{"compound": "protonolysis reaction RuOF₄(g) + HBr(g) → RuOBrF₃(g) + HF(g)", "method": "transition-state theory with Eckart tunneling on r2SCAN-D4//ωB97X-D3(BJ)", "remark": "the same calculation in ωB97M-V missed its lab check on rates; part of the path wasn't followed, so the barrier may be higher", "log₁₀ of the rate coefficient in cm³ molecule⁻¹ s⁻¹ at 100 °C in the high-pressure limit": -16.6, "log₁₀ of the rate coefficient in cm³ molecule⁻¹ s⁻¹ at 200 °C in the high-pressure limit": -15.8, "log₁₀ of the rate coefficient in cm³ molecule⁻¹ s⁻¹ at 300 °C in the high-pressure limit": -15.3, "log₁₀ of the rate coefficient in cm³ molecule⁻¹ s⁻¹ at 400 °C in the high-pressure limit": -14.9}
{"compound": "Zr_Si at the CoSi₂(111) (Si-terminated)/TaN(0001) (WC-type, Ta-terminated) coincidence interface", "system": "0.86 nm² of interface per solute atom, surface cell ratio 7:12, relative rotation 10.9°, residual TaN strain -2.2% / -2.2%", "method": "r²SCAN", "remark": "not checked against measurements; an idealized interface, with no sites tried inside the TaN; the conductor would break within itself first", "E_seg,FS (substitutional site in bulk CoSi₂, solute on the CoSi₂ fracture surface, negative if favourable) [eV]": -1.00}
{"compound": "zinc blende GeSi", "system": "manganese at an interstitial site (Mnᵢ), an ordered alloy, charge 0, spin 3/2, about C3v symmetry, nucleus: Si with 4 Ge at 2.38 to 2.43 Å and 1 Mn at 2.53 Å, 2.53 Å from the atom with the most spin", "method": "HSE", "remark": "the ground state is unsure; the isotropic part lacks core polarization", "smallest-magnitude principal value of the ²⁹Si hyperfine tensor [MHz]": 4.47, "²⁹Si A-tensor principal component of second-largest magnitude [MHz]": 4.47, "largest-magnitude principal value of the ²⁹Si hyperfine tensor [MHz]": 7.61}
{"compound": "W atom inserted into amorphous SiO₂", "system": "energetically preferred site of each cell, arithmetic mean over cells", "method": "DD-PBE0 on r2SCAN geometries", "remark": "not checked against measurements; a learned potential made the glass; this method may prefer other sites", "ε(3+/2+) − Ev [eV]": 3.45, "ε(2+/1+) − Ev [eV]": 5.19, "ε(1+/0) − Ev [eV]": 6.09}